1. zeta-Nb2O5, Co at the Nb position (Co_Nb): r²SCAN Co local moment for q = 0 (PAW sphere) 1.01 Bohr magnetons, Co local moment for q = -3 (PAW sphere) 2.65 Bohr magnetons